First-principles data

Task: estimate the rev-vdW-DF2//r²SCAN+rVV10 result for a neutral S atom on Si's site in clean strained Si(001)-(2×1), ε_∥ = +3.0% (periodic surface cell, 2.51 nm²) (remark: r2SCAN+rVV10 missed its lab check; a bare dimer is flat rather than buckled in some state; includes a rearrangement of the surface; on this stretched face a flat dimer may be lower; the dopant has lost some of that site's bonds; the reference's carrier lies at the surface, so it depends on that one's depth).
Answer: layer-9-to-layer-2 segregation energy, negative values favour segregation -1.12 eV, segregation energy to the 3rd atomic layer from the 9th, between the dimer rows (negative = energetically favored) -0.13 eV and segregation energy from layer 9 to layer 4 (beneath a dimer row), negative if favorable -1.70 eV

Task: estimate the r²SCAN+rVV10 result for a neutral N atom on Si's site in clean strained Si(001)-(2×1), ε_∥ = −1.5% (periodic surface cell, 2.29 nm²) (remark: this method missed its lab check; includes a rearrangement of the surface; the dopant has lost some of that site's bonds).
Answer: layer-9-to-layer-2 segregation energy, negative values favour segregation -0.97 eV